| Compound | Space group | Functional | Remark | Maximum zone-center phonon frequency (no LO-TO splitting) [cm^-1] |
|---|---|---|---|---|
| Hg2GeTe4 | I-4 | MACE-MPA-0+D3(BJ) (machine-learned potential) | without LO-TO splitting | 199 |